DFT results

At the r2SCAN+rVV10 level, the band of the Ge-O stretch of O bonded to Ge and Hf (mixed with the Hf-O stretch of O bonded to Ge and Hf; one mode per cell) at the reacting site after the step O-H* + Hf(NEtMe)4 → O-Hf(NEtMe)3* + HNEtMe on Ge(100)-(2×1) with coadsorbed OH and H (one pair per dimer, all OH along one edge of the dimer row) (1.3 nm² cell) (remark: the product may have lower forms) shows a harmonic wavenumber of 854 cm-1. According to rev-vdW-DF2, Ti(N(CH3)2)2Cl2 adsorbed on Si-terminated C54-TiSi2(111) precovered with 17.6 Si per nm² (1.36 nm² cell) (remark: this method missed its lab check on clean surfaces; the surface itself rearranges; the layer rearranges into a lower form than its reference; the layer has a lower arrangement that the search missed; the search may have missed a lower arrangement of the layer) has an adsorption energy (negative if bound) of -0.80 eV. According to DD-PBE0 on HSE06 geometries, Zn on Si's site next to interstitial Fe in diamond cubic Si (Fd-3m) (charge 0, spin 2, about Cs symmetry, nucleus: Si with 4 Si at 2.36 to 2.41 Å and 1 Fe at 2.75 Å, 2.75 Å from the atom with the most spin) has a net spin on the atom (in its Voronoi cell) of 0.032 electrons. According to ωB97M-V//r2SCAN+rVV10, H2O adsorbed on chlorinated α-Al2O3(0001), with 5.1 terminal Cl and 5.1 bridging OH per nm² (coverage 0.73 per nm², intact) (remark: not checked against measurements) has an adsorption energy (negative if bound) of -0.80 eV. According to harmonic transition-state theory on r2SCAN+rVV10//rev-vdW-DF2, the reaction SiH2OC(CF3)(CHC(CF3)(O))* → hfac* + SiH2* on Ru(0001) (hfac: hexafluoroacetylacetonate) (remark: the same calculation in rev-vdW-DF2 missed its lab check on barriers) has a log10 of the forward rate constant in s⁻¹ (200 °C) of 8.6, a log10 of the forward rate constant in s⁻¹ (300 °C) of 9.4, a log10 of the forward rate constant in s⁻¹ (400 °C) of 10.0 and a log10 of the backward rate constant in s⁻¹ (300 °C, per site at unit coverages) of 8.1. According to ωB97M-V//ωB97X-D3(BJ), gas-phase negative ion formation via e⁻ + WCl$_{2}$(NH$_{2}$) → WCl(NH$_{2}$)⁻ + Cl (remark: not checked against measurements) has a thermochemical threshold energy at 0 K of 3.27 eV. At the r2SCAN meta-GGA level, vacancy-assisted Al migration in TaC (No. 225) (on Ta's site, paired with a vacancy of Ta) (remark: not checked against measurements; activation energies built on it missed their lab check) shows a migration barrier (in all three dimensions) of 4.98 eV and a top of the highest hop in which the guest moves (above the lowest guest-vacancy pair) of 2.10 eV. According to HSE06 on r2SCAN+rVV10 geometries, gadolinium- and gallium-doped Pca2_1 Hf$_{0.5}$Zr$_{0.5}$O$_{2}$ with the two dopants on 6.25% and 6.25% of the cation sites respectively and 3.12% of the O sites vacant for charge compensation (stress-free, one quasi-random Hf14Zr14Gd2Ga2O62 cell, lowest unconstrained path found for polarization reversal in 32 formula units) (remark: not checked against measurements; may be too low) has a switching barrier of 67.8 meV per formula unit. According to r2SCAN meta-GGA, an O atom (bonded to 1 In and 3 Zn; 3.59 Å from the defect) at an O vacancy holding two H (charge +2; as one H on metal and a hydroxyl; the missing O was bonded to 2 In and 2 Zn; nearest metals Zn at 2.0 Å, In at 2.1 Å, In at 2.6 Å, Zn at 3.0 Å and Zn at 3.0 Å) in a-In-Zn-O (cation ratio In:Zn = 1:2) (remark: such values missed their lab check; a learned potential made the glass) has a quadrupole coupling C_Q of ¹⁷O of 1.96 MHz and a field-gradient asymmetry η of 0.77. According to r2SCAN+rVV10, Br-covered Al(110) at a coverage of 13.3 Br atoms/nm², starting from the clean surface (0.90 nm² cell) (remark: a rebuilt layer, which a real surface needn't reach; this method missed its lab check on level shifts) has a work function of 5.56 eV and a change in work function from the unmodified surface of 1.38 eV. At the ωB97X-D3(BJ) level, the gas-phase ligand exchange WOF4 + AlH3 → WH(O)F3 + AlH2F shows a reaction entropy at 298 K and 1 bar of 29.0 J/(mol K) and a zero-point contribution to the reaction enthalpy of 5.8 kJ/mol. At the rev-vdW-DF2 level, the reaction Ti(cyclo[CCHCHCHCH])* → Ti* + cyclo[CCHCHCHCH]* on Al-terminated γ-TiAl(110) (remark: this method missed its lab check) shows an activation barrier from the adsorbed reactant of 2.17 eV.